Calculated properties

| formula | symmetry | case | experimental value | theory | result |
|---|---|---|---|---|---|
| AlNdGe(110) slab | I41md, no. 109 | - | - | r2SCAN | surface energy 1.07 J m-2 |
| La3Ag3Sb4 | I-43d | - | - | r2SCAN | ΔH_f -0.90 eV per atom |
| In2BeSe4 | I-4, no. 82 | - | - | G0W0 with spin-orbit coupling | theoretical E_gap 2.46 eV |
| Sn3Na4S8 | C2/c, no. 15 | - | density 3.23 g/cm³ (monoclinic) | r2SCAN | ρ 3.19 g/cm^3; decomposition energy (negative if stable) 28 meV atom⁻¹; cohesive energy (E_coh) 3.41 eV per atom |
| Ag4Mg3 | I4/mmm, no. 139 | neutral Mg-site vacancy (V_Mg) | - | r2SCAN | vacancy-induced Δμ_tot 0.00 μ_B |
| In24VSi11S36 | P1 | - | - | r2SCAN | ρ 3.68 g/cm^3; decomposition energy (negative if stable) 98 meV atom⁻¹; cohesive energy (E_coh) 3.64 eV per atom |
| Ga2BaGeS6 | P1, no. 1 | - | - | r2SCAN | volume 23.8 A^3/atom |
| W2N3 | Cm | interstitial H | - | r2SCAN | binding energy of a single interstitial H atom -0.33 eV; ΔV_rel(H_i) 2.2 Å^3; Δμ_tot of the cell upon incorporation of a single H atom 0.00 μ_B |
| GdMn3V4O12 | Im-3 | - | - | HSE06 | theoretical E_gap 1.54 eV |
| MnGe2Se4 | C2/m, no. 12 | - | - | r²SCAN+rVV10 | theoretical E_gap 0.00 eV |
| ZrYSb | I4/mmm, no. 139 | - | - | r2SCAN | γ (most stable face and termination) 0.71 J m-2; work function of the most stable termination of the lowest-energy surface 3.99 eV |
| TlGeF5 | C2/c, no. 15 | - | - | r2SCAN | self-trapped hole level depth 2.48 eV; STH binding energy 0.966 eV |
| Sn4As3 | R-3m, no. 166 | - | - | r2SCAN | shear modulus G 34 GPa; Young's modulus of elasticity 83 GPa |
| RbMn4O8 | C2/m | (10-1) surface | - | BEEF-vdW, on RPBE's structures | ΔE_ads of H* (DFT, BEEF-vdW) -0.71 eV; ΔE_ads of O* (DFT, BEEF-vdW) 1.89 eV; E_ads(H) − E_ads(O) (BEEF-vdW) -2.60 eV |
| Zr3Si(211) slab | P42/n, no. 86 | - | - | r²SCAN+rVV10 | surface energy 2.18 J m-2 |
| Pd6Fe | C2/m, no. 12 | - | - | r2SCAN | theoretical E_gap 0.00 eV |